| Compound | Space group | System | Theory | Calculated E_gap [eV] |
|---|---|---|---|---|
| Au2MoNb2 | I4/mmm, tetragonal | - | optB88-vdW | 0.0 |
| Mg2Sc6O | Fm-3m | - | HSE06 hybrid DFT | 0.0 |
| AlBaCuF6 | P312, trigonal | external pressure of 1.5 GPa | GW (G₀W₀@HSE06) | 5.3 |
| Fe5Co6Ga | Cmmm | +2.25% shear strain between [001] and [010] | HSEsol | 0.0 |